Computed values

r²SCAN+rVV10 predicts that a free-standing (100) slab of antipolar orthorhombic (Pbca) Hf0.5Zr0.5O2 with 6 cation layers (indices defined for lattice constants 10.0, 5.2, 5.1 Å, hafnium and zirconium occupying alternate planes, double-sided adsorption with 2 HF per side in a 27 Å² cell) (remark: not checked against measurements) has an interlayer spacing between cation layers 1 and 2 (numbered from the surface, averaged over both faces) of 2.311 Å, an interlayer spacing between cation layers 2 and 3 (numbered from the surface, averaged over both faces) of 2.697 Å and an interlayer spacing between cation layers 3 and 4 (numbered from the surface, averaged over both faces) of 2.314 Å.